- uncovered (111) face of rhodium, Pt atom (in C8H13Pt; bonded to 7 C) of the adsorbed product of the step Pt(MeCp)Me3 → Pt(MeCp)Me2* + Me*, coverage 1.01 per nm²: r²SCAN ΔSCF on r²SCAN+rVV10 geometries (remark: not checked against measurements; the product may have lower forms; about the mean of a spin-split line; less sure for a transition metal in a compound) initial-state part of the Pt 4f7/2 shift (relative to Pt bonded to 8 C in gaseous Pt(MeCp)Me3, after adding the adsorbate-free surface's work function) 1.01 eV